First-principles data

Q: What does PBEsol give for the Mn impurity on the (111) surface of metallic rhodium (space group Fm-3m) (Mn substituting for a mid-terrace surface Rh atom on unreconstructed vicinal (332), close-packed B-type steps (triangular microfacet), terrace width 12.3 Å, one Mn per 8.0 Å of step)?
A: The height relative to the unrelaxed terrace is 0.00 Å and the shortest manganese-rhodium distance is 2.65 Å.